transition-state theory on rev-vdW-DF2//r²SCAN+rVV10 gives tetrakis(tert-butoxo)hafnium adsorbed on bare Cu(111) (1.48 nm² cell) (remark: this method missed its lab check on desorption) a log10 of the rate constant for non-dissociative desorption in s⁻¹ at 150 °C of 11.7.